Calculated properties

DD-PBE0 on HSE06 geometries predicts that a defect pair of a copper interstitial and nitrogen replacing oxygen (Cu_i–N_O) in α-quartz SiO2 (charge +1, spin 1/2, about C1 symmetry, nucleus: Cu with 1 N at 1.82 Å and 3 O at 1.93 to 2.31 Å, part of the defect and with the most spin) (remark: transition-metal guests' couplings missed their lab check; the orbital term is left out, and may be large) has a dipolar ⁶³Cu hyperfine coupling A_dip (A∥ = A_iso + 2A_dip) of 310 MHz. PBEsol on HSE06 geometries gives Cu on Ti's site in anatase TiO2 (space group I41/amd) (charge -2, spin 1/2, about C2v symmetry, nucleus: Cu with 6 O at 1.95 to 2.32 Å, part of the defect and with the most spin) (remark: transition-metal guests' couplings missed their lab check; the orbital term is left out, and may be large) a dipolar ⁶³Cu hyperfine coupling A_dip (A∥ = A_iso + 2A_dip) of -222 MHz.